CaPd2Zn2 (I4/mmm, tetragonal) by r2SCAN meta-GGA => Ca 3d partial density of states at the Fermi level per eV per Ca atom 0.46, Pd 4d partial density of states at the Fermi level per eV per Pd atom 0.16, Zn 3d partial density of states at the Fermi level per eV per Zn atom 0.009
PdCrO4 (I4_1md, tetragonal) by r2SCAN meta-GGA => Pd 4d partial density of states at the Fermi level per eV per Pd atom 0.10, Cr 3d partial density of states at the Fermi level per eV per Cr atom 0.46, O 2p partial density of states at the Fermi level per eV per O atom 0.16